DFT results

CaHfO<sub>3</sub> [R-3, no. 148] was studied in DFT (r2SCAN), where its energy of formation equals -3.62 eV/atom. In experiments on CaHfO3 (Pnma), the formation enthalpy is -425.1 kcal/mol, or -3.687 eV/atom (298 K).
Within DFT-PBEsol, Sc<sub>2</sub>Ti<sub>13</sub>Re<sub>4</sub>Os<sub>2</sub>B<sub>18</sub> [Cmmm, no. 65] is found to have an energy of formation of -0.88 eV/atom.
MgZnIn2N2S2 [Pca21] was studied in DFT (r2SCAN), where its energy of formation equals -0.67 eV/atom.
Y3CoNi2Al3 [P-62m] was studied in DFT (r2SCAN), where its energy of formation equals -0.50 eV/atom.